At the r²SCAN level, orthorhombic hafnium gallium germanide HfGaGe in Cmcm shows a volume per atom of 17.6 Å³/atom.